Computed values

r²SCAN+rVV10 gives C12H11Cl3N3Ru (P-1) an average QTAIM atomic volume of Ru of 12.5 Å3, an average QTAIM atomic volume of C of 10.4 Å3, an average QTAIM atomic volume of N of 13.4 Å3, an average QTAIM atomic volume of H of 6.1 Å3 and an average QTAIM atomic volume of Cl of 31.5 Å3.
r2SCAN predicts that Sr3Pt2O6 (C2/c, no. 15) has a mean Bader charge on strontium atoms of 1.60 e, a mean Bader charge on platinum atoms of 1.08 e and a mean Bader charge on oxygen atoms of -1.16 e.
r²SCAN+rVV10 predicts that Na3Tm3TeSe8 (R-3m, no. 166) has a conduction-band effective mass parallel to the ab plane of 0.29 m_e and an electron effective mass along the c axis of 0.62 m_e.
r2SCAN gives Ba2SrBiO6 (R-3, no. 148) an orbital-resolved DOS at EF for Ba 5d (eV⁻¹ per Ba atom) of 0.065, an orbital-resolved DOS at EF for Sr 4d (eV⁻¹ per Sr atom) of 0.036, an orbital-resolved DOS at EF for Bi 6s (eV⁻¹ per Bi atom) of 0.001, an orbital-resolved DOS at EF for Bi 6p (eV⁻¹ per Bi atom) of 0.006 and an orbital-resolved DOS at EF for O 2p (eV⁻¹ per O atom) of 0.91.
r2SCAN predicts that W5P4 (I4/m, no. 87) has a mean Bader charge on tungsten atoms of 0.69 e and a mean Bader charge on phosphorus atoms of -0.86 e.
r²SCAN+rVV10 predicts that C12H24MnN10O10 (P-1, no. 2) has a net magnetic moment μ of 0.09 μB per atom.
r2SCAN gives Cr2CoRu (Immm, no. 71) a ΔEf of 0.13 eV per atom.
r2SCAN predicts that V2RhC (P63/mmc, no. 194) has a product of resistivity and electron mean free path along the least favourable axis of 10.9 ×10⁻¹⁶ Ω m².
r2SCAN gives ScCr2Pd9 (P4/mmm, no. 123) an average QTAIM atomic volume of Sc of 9.7 Å3, an average QTAIM atomic volume of Cr of 10.8 Å3 and an average QTAIM atomic volume of Pd of 16.6 Å3.
r²SCAN+rVV10 gives C10H10CdCl2N2 (P21/c) a ΔEf of -0.19 eV per atom.
r2SCAN predicts that Y5RuPt2 (Pbam) has a number of electrons in occupied 4d states per Y atom of 2.0, a centre of gravity of the occupied Y 4d states with respect to the Fermi energy of -2.17 eV, a number of electrons in occupied 4d states per Ru atom of 7.6, a centre of gravity of the occupied Ru 4d states with respect to the Fermi energy of -2.09 eV, a number of electrons in occupied 5d states per Pt atom of 9.0 and a centre of gravity of the occupied Pt 5d states with respect to the Fermi energy of -3.51 eV.
r2SCAN predicts that HfPS (Immm, no. 71) has a number of electrons in occupied 5d states per Hf atom of 2.9, a number of electrons in occupied 3p states per P atom of 3.6, a centre of gravity of the occupied P 3p states with respect to the Fermi energy of -3.20 eV, a number of electrons in occupied 3p states per S atom of 4.6 and a centre of gravity of the occupied S 3p states with respect to the Fermi energy of -3.54 eV.
HSE06 gives Ba6PdSe5 (C2/m, no. 12) a theoretical smallest direct gap of 2.23 eV and a theoretical Eg^SOC of 2.12 eV.
r2SCAN predicts that K3PtO2 (Pnnm, no. 58) has a mean Bader charge on potassium atoms of 0.80 e, a mean Bader charge on platinum atoms of -0.04 e and a mean Bader charge on oxygen atoms of -1.18 e.
r2SCAN predicts that Na2AgMgF6 (P21/c) has an E_hull of 30 meV per atom, an atomisation energy per atom of 3.92 eV per atom and a ρ_calc of 3.89 g/cm3.
r²SCAN+rVV10 predicts that Mn2Se3S (P-3m1, no. 164) has a C11 of 114 GPa, a C12 of 26.7 GPa, a C13 of 23.0 GPa, a C33 of 28.6 GPa, a C44 of 11.6 GPa and a C14 of -5.7 GPa.